Zn₄S₃Se in #156 was studied in PET-OMAD-S (machine-learned potential), where its formation energy equals -0.78 eV/atom.
Nb5MoC3As3 in P3m1 was studied in PET-MAD-S 1.6 (machine-learned potential), where its formation energy equals -0.50 eV/atom.
AlGaSb₂ in #31 was studied in DFT-r2SCAN, where its formation energy equals -0.24 eV/atom.
Sb4S3Te3 in C2/m was studied in r2SCAN+D3(BJ) (remark: doubtful: it includes the strain energy of another functional's geometry), where its formation energy equals -0.17 eV/atom.
AlGaO3 in R3c was studied in RPBE (remark: doubtful: it includes the strain energy of another functional's geometry), where its formation energy equals -2.17 eV/atom.
CuAu-ordered Ga₂AsSb was studied in DFT-PBE, where its formation energy equals -0.22 eV/atom.
Ba2AlTaO6 in P4/mmm was studied in DFT-PBE (remark: doubtful: it includes the strain energy of another functional's geometry), where its formation energy equals -2.93 eV/atom.
Within DFT-PBE, SnSi₄Ge₅ in #119 is found to have a formation energy of 0.07 eV/atom.